Compound & Symmetry & Case & experiment & Functional & Result \\
\hline
KTlC2O6 & R-3 & - & - & HSE06 & energy at which optical absorption first reaches 10 per micrometre 4.629 eV; reflectance (589 nm) 7.610 %; index of refraction at 589 nm 1.762; extinction coefficient at 589 nm 0.000; index of refraction at 193 nm 1.654; extinction coefficient at 193 nm 0.499 \\
AgCl$_{6}$Cs$_{2}$Rh & Fm$\bar{3}$m, cubic & - & - & EV93 & energy at which optical absorption first reaches 10 per micrometre 2.150 eV; reflectance (589 nm) 30.82 %; index of refraction at 589 nm 3.475; extinction coefficient at 589 nm 0.259; index of refraction at 193 nm 1.652; extinction coefficient at 193 nm 0.072 \\
SiO2 & P6322 & -2.4% uniaxial strain along [11-20], other dimensions held & unstrained SiO2 (quartz, P3121): refractive index = 1.553 (at 589.3 nm, 293 K) & PBEsol & energy at which optical absorption first reaches 10 per micrometre 7.701 eV; reflectance (589 nm) 4.158 %; index of refraction at 589 nm 1.512; extinction coefficient at 589 nm 0.000; index of refraction at 193 nm 1.690; extinction coefficient at 193 nm 0.003 \\
γ-tellurium dioxide & - & - & TeO2 (phase not stated): refractive index = 2.26 (single crystal, at 630 nm, anomalous Bragg diffraction geometry) & mBJ & energy at which optical absorption first reaches 10 per micrometre 4.404 eV; reflectance (589 nm) 11.67 %; index of refraction at 589 nm 2.038; extinction coefficient at 589 nm 0.000; index of refraction at 193 nm 2.215; extinction coefficient at 193 nm 0.964 \\
Ag$_{2}$HfO$_{6}$S & R3, rhombohedral & - & - & r2SCAN & energy at which optical absorption first reaches 10 per micrometre 3.356 eV; reflectance (589 nm) 14.80 %; index of refraction at 589 nm 2.247; extinction coefficient at 589 nm 0.084; index of refraction at 193 nm 2.188; extinction coefficient at 193 nm 0.742 \\
Ag$_{3}$F$_{7}$Zr & R3m, rhombohedral & - & - & PBEsol & energy at which optical absorption first reaches 10 per micrometre 2.785 eV; reflectance (589 nm) 11.66 %; index of refraction at 589 nm 2.013; extinction coefficient at 589 nm 0.192; index of refraction at 193 nm 1.843; extinction coefficient at 193 nm 0.465 \\
Ba$_{2}$F$_{2}$Li$_{2}$STe & P4mm, tetragonal & - & - & TASK & energy at which optical absorption first reaches 10 per micrometre 5.287 eV; reflectance (589 nm) 9.968 %; index of refraction at 589 nm 1.923; extinction coefficient at 589 nm 0.000; index of refraction at 193 nm 2.527; extinction coefficient at 193 nm 1.387 \\
cubic perovskite potassium niobate & - & +0.5% [001] uniaxial strain & unstrained KNbO3 (Amm2): refractive index = 2.3 & HSE06 & energy at which optical absorption first reaches 10 per micrometre 3.713 eV; reflectance (589 nm) 15.12 %; index of refraction at 589 nm 2.273; extinction coefficient at 589 nm 0.000; index of refraction at 193 nm 2.128 \\
CsIF$_{6}$ (cesium hexafluoroiodate(V)) & R$\bar{3}$m, rhombohedral & - & - & MN12-L & energy at which optical absorption first reaches 10 per micrometre 4.369 eV; reflectance (589 nm) 6.537 %; index of refraction at 589 nm 1.687; extinction coefficient at 589 nm 0.000; index of refraction at 193 nm 1.559; extinction coefficient at 193 nm 0.004 \\
As$_{2}$CsMg$_{3}$PZn & Pmm2, orthorhombic & - & - & r2SCAN+rVV10 & energy at which optical absorption first reaches 10 per micrometre 2.635 eV; reflectance (589 nm) 27.32 %; index of refraction at 589 nm 3.184; extinction coefficient at 589 nm 0.131; index of refraction at 193 nm 1.160; extinction coefficient at 193 nm 2.114 \\
I$_{2}$SSr$_{2}$ & P$\bar{3}$m1, trigonal & - & - & DD-r2SCANH & energy at which optical absorption first reaches 10 per micrometre 5.451 eV; reflectance (589 nm) 9.832 %; index of refraction at 589 nm 1.914; extinction coefficient at 589 nm 0.000; index of refraction at 193 nm 2.297; extinction coefficient at 193 nm 0.547 \\
pyrite-type GeN2 & Pa-3 & -1% uniaxial strain along [111] & - & GW (G₀W₀@r2SCAN) & energy at which optical absorption first reaches 10 per micrometre 5.116 eV; reflectance (589 nm) 17.62 %; index of refraction at 589 nm 2.447; extinction coefficient at 589 nm 0.000; index of refraction at 193 nm 3.078; extinction coefficient at 193 nm 0.441 \\
Cl$_{3}$OP & Pmn2$_{1}$, orthorhombic & at a pressure of 4.5 GPa & - & HSE06+D3 & energy at which optical absorption first reaches 10 per micrometre 7.041 eV; reflectance (589 nm) 7.298 %; index of refraction at 589 nm 1.740; extinction coefficient at 589 nm 0.000; index of refraction at 193 nm 2.105; extinction coefficient at 193 nm 0.024 \\
AlIn$_{4}$P$_{4}$Sb & Imm2, orthorhombic & +3% biaxial strain parallel to (001) & - & HSE06 & energy at which optical absorption first reaches 10 per micrometre 2.296 eV; reflectance (589 nm) 32.20 %; index of refraction at 589 nm 3.588; index of refraction at 193 nm 1.385; extinction coefficient at 193 nm 2.531 \\
GeSn$_{3}$Te$_{4}$ & P2/c, monoclinic & -1.5% [001] uniaxial strain & - & mBJ & energy at which optical absorption first reaches 10 per micrometre 0.844 eV; reflectance (589 nm) 71.20 %; index of refraction at 589 nm 3.420; extinction coefficient at 589 nm 5.289; index of refraction at 193 nm 1.400; extinction coefficient at 193 nm 1.801 \\
Cu2ZnGeSe4 & Pmn21 & on the lattice of Cu2ZnSiSe4 & - & BEEF-vdW & energy at which optical absorption first reaches 10 per micrometre 1.568 eV; reflectance (589 nm) 30.77 %; index of refraction at 589 nm 3.252; extinction coefficient at 589 nm 0.842; index of refraction at 193 nm 2.113; extinction coefficient at 193 nm 2.185 \\